Calculated properties

Cu2HgSnTe4 (I-42m), +2.4% uniaxial strain along [001] | DFT (r2SCAN) | energy difference ΔE with respect to the unstrained lattice: 1.848 meV atom⁻¹ | σ (uniaxial, tension positive): 0.893 GPa
NbW5Mo (Fmm2), +2.25% biaxial strain in (001), no Poisson relaxation | DFT (r2SCAN) (remark: doubtful) | energy difference ΔE with respect to the unstrained lattice: 31.89 meV atom⁻¹
CaCoNiGe2 (I-4m2), -1% biaxial strain in the (001) plane | DFT (PBEsol) | energy difference ΔE with respect to the unstrained lattice: 1.504 meV atom⁻¹ | average of the two in-plane principal stresses (tension taken as positive): -1.295 GPa
Ca3ScNSb2 (Immm), under uniaxial strain of +1% in the [010] direction | MACE-MPA-0 (machine-learned potential) | energy difference ΔE with respect to the unstrained lattice: 0.697 meV atom⁻¹ | σ (uniaxial, tension positive): 0.913 GPa
SrTiV2O8 (P-3m1), biaxially strained by +2.4% in the (11-20) plane | PET-OMat-S (machine-learned potential) | energy difference ΔE with respect to the unstrained lattice: 5.945 meV atom⁻¹ | average of the two in-plane principal stresses (tension taken as positive): 2.582 GPa
KLiCrO4 (I-4), biaxially strained by +2% in the (001) plane | DFT (PBEsol) | energy difference ΔE with respect to the unstrained lattice: 1.133 meV atom⁻¹ | average of the two in-plane principal stresses (tension taken as positive): 0.622 GPa
Hf3Ti2S5Se5 (Cm), -1% biaxial strain in the (010) plane | r2SCAN+D3(BJ) | energy difference ΔE with respect to the unstrained lattice: 1.329 meV atom⁻¹ | average of the two in-plane principal stresses (tension taken as positive): -0.960 GPa
Pt7Cu (Fm-3m), -2% uniaxial strain along [111] | PET-OMAD-S (machine-learned potential) | energy difference ΔE with respect to the unstrained lattice: 4.504 meV atom⁻¹ | σ (uniaxial, tension positive): -5.015 GPa
YSc6InN8 (C2/m), +3% biaxial strain in (001), no Poisson relaxation | SevenNet-0 (machine-learned potential) | energy difference ΔE with respect to the unstrained lattice: 29.21 meV atom⁻¹ | average of the two in-plane principal stresses (tension taken as positive): 12.09 GPa
RbSc5Te4Se4 (Cm), +3.6% biaxial strain in (001), no Poisson relaxation | CHGNet 0.3.0+D3(BJ) (machine-learned potential) | energy difference ΔE with respect to the unstrained lattice: 12.65 meV atom⁻¹ | average of the two in-plane principal stresses (tension taken as positive): 1.890 GPa
ordered In0.6Al0.4P0.2Sb0.8 (C2), +3% biaxial strain in (001), no Poisson relaxation | PET-OMAD-S (machine-learned potential) | energy difference ΔE with respect to the unstrained lattice: 17.93 meV atom⁻¹ | average of the two in-plane principal stresses (tension taken as positive): 2.991 GPa
La2Sn2O7 pyrochlore, under uniaxial strain of +1.5% in the [110] direction | DFT (r2SCAN) | energy difference ΔE with respect to the unstrained lattice: 2.027 meV atom⁻¹ | σ (uniaxial, tension positive): 3.271 GPa
Tl3AsSe3 (R3m), +2.25% uniaxial strain along [1-100], other dimensions held | TPSS | energy difference ΔE with respect to the unstrained lattice: 0.992 meV atom⁻¹ | σ (uniaxial, tension positive): 0.503 GPa
MgPbSn2Se4 (P2/m), +3.6% shear strain between [100] and [010] | DFT (PBEsol) | energy difference ΔE with respect to the unstrained lattice: 2.902 meV atom⁻¹ | τ: 1.016 GPa
atokite (Pd3Sn), biaxially strained by +3% in the (111) plane | DFT (r2SCAN) | energy difference ΔE with respect to the unstrained lattice: 22.20 meV atom⁻¹ | average of the two in-plane principal stresses (tension taken as positive): 6.766 GPa
SrZn2Sb2 (P-3m1), +2.4% uniaxial strain along [1-100] | PET-MAD-S 1.6 (machine-learned potential) | energy difference ΔE with respect to the unstrained lattice: 3.490 meV atom⁻¹ | σ (uniaxial, tension positive): 1.711 GPa
ordered In0.6Al0.4P (R3m), biaxially strained by -1% in the (11-20) plane | PET-OMat-S (machine-learned potential) | energy difference ΔE with respect to the unstrained lattice: 1.981 meV atom⁻¹ | average of the two in-plane principal stresses (tension taken as positive): -1.352 GPa
Al7PSb6 (I-4m2), under uniaxial strain of +0.5% in the [100] direction | N12 | energy difference ΔE with respect to the unstrained lattice: 0.179 meV atom⁻¹ | σ (uniaxial, tension positive): 0.440 GPa
W18O49 (P2/m), biaxially strained by +0.75% in the (001) plane | PET-MAD-S 1.6 (machine-learned potential) | energy difference ΔE with respect to the unstrained lattice: 1.933 meV atom⁻¹ | average of the two in-plane principal stresses (tension taken as positive): 3.108 GPa
pyrite-type PbO2, under uniaxial strain of +3% in the [001] direction | MACE-MPA-0 (machine-learned potential) | energy difference ΔE with respect to the unstrained lattice: 5.429 meV atom⁻¹ | σ (uniaxial, tension positive): 4.328 GPa
AgInSe2 (R-3m), under uniaxial strain of +2% in the [11-20] direction | PET-OMAD-S (machine-learned potential) | energy difference ΔE with respect to the unstrained lattice: 1.662 meV atom⁻¹ | σ (uniaxial, tension positive): 1.253 GPa
Mg2Cd3ZnO6 (P2/m), -0.5% uniaxial strain along [010] | DFT (PBEsol) | energy difference ΔE with respect to the unstrained lattice: 0.173 meV atom⁻¹ | σ (uniaxial, tension positive): -0.827 GPa
Ga2B3N5 (Cm), biaxially strained by -0.75% in the (010) plane | DFT (r2SCAN) | energy difference ΔE with respect to the unstrained lattice: 2.201 meV atom⁻¹ | average of the two in-plane principal stresses (tension taken as positive): -5.569 GPa
WTeO6 (Cmmm), +1.6% biaxial strain in (100), no Poisson relaxation | DFT (PBEsol) | energy difference ΔE with respect to the unstrained lattice: 10.43 meV atom⁻¹ | average of the two in-plane principal stresses (tension taken as positive): 7.132 GPa
anti-ReO3 Cu3N, biaxially strained by +1.6% in the (110) plane | DFT (LDA) | energy difference ΔE with respect to the unstrained lattice: 3.868 meV atom⁻¹ | average of the two in-plane principal stresses (tension taken as positive): 3.010 GPa
Ti3HfC4 (Cmmm), -1% biaxial strain in the (001) plane | PET-OMat-S (machine-learned potential) | energy difference ΔE with respect to the unstrained lattice: 3.368 meV atom⁻¹ | average of the two in-plane principal stresses (tension taken as positive): -5.070 GPa
ZrRuMnAl (F-43m), under uniaxial strain of -1.6% in the [001] direction | PET-OMat-S (machine-learned potential) | energy difference ΔE with respect to the unstrained lattice: 1.910 meV atom⁻¹ | σ (uniaxial, tension positive): -2.490 GPa
CrRu2Rh6 (C2/m), +2.4% biaxial strain in the (001) plane | SevenNet-0 (machine-learned potential) | energy difference ΔE with respect to the unstrained lattice: 15.46 meV atom⁻¹ | average of the two in-plane principal stresses (tension taken as positive): 7.035 GPa
Ruddlesden-Popper Ba4Zr3S10 (I4/mmm), +3% strain along [110], no Poisson relaxation | r2SCAN+SOC | energy difference ΔE with respect to the unstrained lattice: 8.144 meV atom⁻¹ | σ (uniaxial, tension positive): 3.180 GPa
ordered Rb0.5K0.5CO (Cmcm), +3% strain along [010], no Poisson relaxation | DFT (PBEsol) | energy difference ΔE with respect to the unstrained lattice: 3.295 meV atom⁻¹ | σ (uniaxial, tension positive): 2.135 GPa
C18H4Cl4As4S4 (P-1), +3% strain along [001], no Poisson relaxation | r2SCAN+D3(BJ) | energy difference ΔE with respect to the unstrained lattice: 2.465 meV atom⁻¹ | σ (uniaxial, tension positive): 1.560 GPa
Co7Al (Fm-3m), biaxially strained by +1.5% in the (001) plane | PET-OMat-S (machine-learned potential) | energy difference ΔE with respect to the unstrained lattice: 2.498 meV atom⁻¹ | average of the two in-plane principal stresses (tension taken as positive): 2.228 GPa